Sn(PF6)F (P1) / r²SCAN+rVV10 (remark: without LO-TO splitting) / ω_max(Γ) 844 cm⁻¹
Cu2SiSeS2 (Imm2) / DFT-r2SCAN / maximum phonon frequency 572 cm⁻¹ / highest longitudinal-optic mode frequency at the Brillouin zone centre 571 cm⁻¹ / mean phonon frequency 220 cm⁻¹ / Debye temperature θD from the average phonon frequency 423 K / largest gap in the phonon spectrum 85 cm⁻¹ / ZPE 41.0 meV per atom